Calculated properties

Q: What does DFT-r2SCAN give for Mn$_{3}$Pd$_{5}$ in Cmmm (T/K = 300) (remark: metallic, and in good metals electrons carry most of the heat; the lattice part leaves out scattering by electrons, so may be too high)?
A: The electronic contribution to the thermal conductivity (WF law, PBEsol, 300 K) is 81 W/m-K, the phononic part of the thermal conductivity for heat flow along the crystallographic a axis is 5.5 W/m-K, the LTC along the b-axis is 5.3 W/m-K and the κ$_{lat}$ (c axis) is 5.1 W/m-K.

Q: What does DFT-r2SCAN give for Hf$_{5}$Te$_{4}$ in I4/m (T/K = 300) (remark: metallic, and in good metals electrons carry most of the heat; the lattice part leaves out scattering by electrons, so may be too high)?
A: The electronic contribution to the thermal conductivity (WF law, PBEsol, 300 K) is 12 W/m-K, the phononic part of the thermal conductivity for heat flow along the crystallographic a axis is 3.0 W/m-K, the LTC along the b-axis is 3.0 W/m-K and the κ$_{lat}$ (c axis) is 4.7 W/m-K.

Q: What does DFT-r2SCAN give for Ti$_{2}$Ag in I4/mmm (T/K = 300) (remark: metallic, and in good metals electrons carry most of the heat; the lattice part leaves out scattering by electrons, so may be too high)?
A: The Wiedemann–Franz electronic thermal conductivity at 300 K is 33 W/m-K, the phonon thermal conductivity is 9.6 W/m-K, the κ$_{lat}$ without phonon-isotope scattering is 9.8 W/m-K, the polycrystalline lattice thermal conductivity (100 nm grain size) is 7.2 W/m-K, the lattice contribution to the thermal diffusivity is 4.3 mm²/s, the isochoric volumetric heat capacity is 2.26 MJ/(m³ K) and the heat-capacity-weighted relative anharmonic linewidth (% of phonon frequency) is 1.3.

Task: estimate the DFT-r2SCAN result for orthorhombic MnCoGe (T/K = 300) (remark: metallic, and in good metals electrons carry most of the heat; the lattice part leaves out scattering by electrons, so may be too high).
Answer: electronic contribution to the thermal conductivity (WF law, PBEsol, 300 K) 22 W/m-K, phononic part of the thermal conductivity for heat flow along the crystallographic a axis 4.6 W/m-K, LTC along the b-axis 6.0 W/m-K and κ$_{lat}$ (c axis) 6.6 W/m-K

Q: What does DFT-r2SCAN give for Ni$_{5}$Al$_{3}$ in Cmmm (T/K = 300) (remark: metallic, and in good metals electrons carry most of the heat; the lattice part leaves out scattering by electrons, so may be too high)?
A: The Wiedemann–Franz electronic thermal conductivity at 300 K is 59 W/m-K, the phononic part of the thermal conductivity for heat flow along the crystallographic a axis is 13 W/m-K, the LTC along the b-axis is 13 W/m-K and the κ$_{lat}$ (c axis) is 11 W/m-K.